| Compound | Symmetry | expt. | Theory | Remark | Net magnetic moment [μB/atom] |
|---|---|---|---|---|---|
| ScO | Pmmn | - | DFT (r2SCAN) | - | 0.00 |
| DyZrNS2 | C2/m | - | DFT (r2SCAN) | 4f moments left out | 0.00 |
| LiRhO2 | I41/amd | - | DFT (r2SCAN) | - | 0.00 |
| Fe3Al | I4/mmm | Fe3Al (Fm-3m): saturation moment per atom = 1.3 μB | DFT (r2SCAN) | - | 1.84 |
| ordered ScHf0.5Ti0.5N2 | R-3m | - | DFT (PBEsol) | - | 0.00 |
| CaNd3Sc4Te8 | R3m | - | DFT (r2SCAN) | 4f moments left out | 0.00 |
| Mg3Rh4Al | R-3m | - | DFT (r2SCAN) | - | 0.00 |
| SrTiO3 | Ima2 | - | DFT (r2SCAN) | - | 0.00 |
| V2Si2O7 | P-1 | - | r²SCAN+U | - | 0.00 |
| TiGeSi | C2/c | - | DFT (r2SCAN) | - | 0.00 |
| Hf3Sn5S12 | Pm | - | r²SCAN+rVV10 | - | 0.00 |
| NaBaTaNbO5N | P4mm | - | r²SCAN+rVV10 | - | 0.00 |
| VCoAs | F-43m | - | OFR2 | - | 0.33 |
| SbTeI | Pnma | - | optB86b-vdW | - | 0.00 |
| W3Si2O13 | P31m | - | r²SCAN+U | - | 0.00 |
| PrOs2Si2 | I4/mmm | - | DFT (r2SCAN) | 4f moments left out | 0.00 |
| InTh4S3 | Pm-3m | - | DFT (r2SCAN) | - | 0.00 |
| Hf4Ta3Mo4Os | C2/m | - | DFT (r2SCAN) | - | 0.00 |
| Cu2ZnGaSi2P3S3 | P31 | - | r²SCAN+rVV10 | - | 0.00 |
| YAgTe2 | R3m | - | hybrid DFT (HSE06) | - | 0.00 |
| SiNF7 | R3m | - | r²SCAN+rVV10 | - | 0.00 |
| SnWO4 | Pnna | - | hybrid DFT (HSE06) | - | 0.00 |
| CaAu2O6 | P42/mnm | - | DFT (r2SCAN) | - | 0.00 |
| Nb2N | Pnnm | - | DFT (r2SCAN) | - | 0.00 |